Simulation summary

HSE06 run on Ti2Cu3 in I4/mmm, +2.25% shear strain between [001] and [100] finished: net spin moment = 0.31 μB/atom
PBEsol+SOC run on molybdenum cobalt silicide (MoCo3Si2) in P4/mmm, no. 123 finished: net spin moment = 0.26 μB/atom
r2SCAN run on chromium tin oxide (Cr3SnO8) in P2, no. 3 finished: net spin moment = 0.50 μB/atom
TASK run on Np2Rh2Sn in P4/mbm, +3% uniaxial strain along [001] finished: net spin moment = 1.48 μB/atom
PBEsol run on Co3PtNi2 in P2/m, +2.25% uniaxial strain along [010], other dimensions held finished: net spin moment = 1.15 μB/atom
r2SCAN run on Gd3Ga5O12 garnet finished: net spin moment = 1.05 μB/atom
LDA run on manganese ruthenium gold antimonide (Mn2RuAuSb2) in P-4m2, no. 115 finished: net spin moment = 1.18 μB/atom
r2SCAN run on Fe7Co3PdNi3 in P4mm finished: net spin moment = 1.96 μB/atom
r2SCAN run on cubic Laves phase NpIr2 finished: net spin moment = 1.19 μB/atom
rev-vdW-DF2 run on vanadium telluride (VTe2) in R3m, no. 160, at a pressure of 0.5 GPa finished: net spin moment = 0.27 μB/atom
AM05 run on CoAuAgIn in I-4m2, at 6 GPa finished: net spin moment = 0.00 μB/atom
r2SCAN+rVV10 run on hematite (Fe2O3), at a pressure of 10 GPa (remark: doubtful: the run may have ended in a false, metastable or unconverged electronic or spin state) finished: net spin moment = 1.31 μB/atom [measured: Fe2O3 (α (hematite), R-3c) at ambient pressure: saturation moment per atom 0.002 μB (in a saturating field, along perpendicular to [111], weak ferromagnetic moment of canted antiferromagnet)]
rev-vdW-DF2 run on KMnAs in P4/nmm (remark: not the ground state) finished: net spin moment = 0.61 μB/atom
PBEsol run on Ru5Co7 in P3m1 finished: net spin moment = 0.84 μB/atom
r2SCAN run on Cr-Ru-Ir-Ga compound CrRuIrGa in R3m, no. 160, +1% strain applied along the [1-100] axis finished: net spin moment = 0.00 μB/atom
WC run on Ti-Ni-Pt compound TiNi4Pt5 in P4/mmm, no. 123 (remark: doubtful) finished: net spin moment = 0.27 μB/atom
r2SCAN+SOC run on U-Tl compound UTl3 in Pm-3m, no. 221 finished: net spin moment = 0.00 μB/atom
r2SCAN run on zirconium cobalt phosphide (ZrCo2P2) in I4/mmm, no. 139 finished: net spin moment = 0.27 μB/atom
LDA run on MoMn2AlB4 in Pmmm finished: net spin moment = 0.22 μB/atom
WC run on iron tin silicide (Fe5Sn4Si) in P4/mmm, no. 123 finished: net spin moment = 0.00 μB/atom
PBEsol+SOC run on neptunium gold silicide (NpAu2Si2) in I4/mmm, no. 139 finished: net spin moment = 0.71 μB/atom
PBEsol run on manganese aluminum germanide (Mn6AlGe) in P-6m2, no. 187 (remark: not the ground state) finished: net spin moment = 0.95 μB/atom
LDA run on FeTaNbO6 in Cm, spins 120° spiral finished: net spin moment = 0.00 μB/atom
r2SCAN run on ScInGaCrO6 in R3, no. 146 finished: net spin moment = 0.30 μB/atom
r2SCAN run on Mn-Ni compound Mn4Ni5 in I4/mmm, no. 139, biaxially strained by -3% in the (001) plane (remark: not the ground state) finished: net spin moment = 2.00 μB/atom
TM run on Ni8AuCoSn2 in P3m1 finished: net spin moment = 0.22 μB/atom
r2SCAN-L run on NiFe2Se4 in C2/m (remark: doubtful) finished: net spin moment = 0.60 μB/atom
HSE06 run on Cr-Pt-Ni compound CrPt4Ni3 in I4/mmm, no. 139, -3.6% strain applied along the [001] axis finished: net spin moment = 0.94 μB/atom
r2SCAN+rVV10 run on V-Mn-Ir-Ni compound VMnIrNi in Pmmm, no. 47, at the lattice parameters of VMnIrRh (remark: doubtful) finished: net spin moment = 0.64 μB/atom
HSE06 run on L12 Ni3Al finished: net spin moment = 0.30 μB/atom [measured: saturation moment per atom 0.0575 μB (L12)]
PBEsol run on rubidium erbium sulfide (RbErS2) in R-3m, no. 166, +1% strain applied along the [1-100] axis finished: net spin moment = 0.75 μB/atom
r2SCAN+rVV10 run on Fe-Au-Ag compound FeAu5Ag2 in I4/mmm, no. 139 finished: net spin moment = 0.43 μB/atom